Simulation summary

DFT (r2SCAN) predicts that Mg<sub>15</sub>In<sub>4</sub>Al [P4/mmm] has a L* of 92, a CIELAB a* of 1, a b* value of -1 and a C* value in CIELAB color space of 2.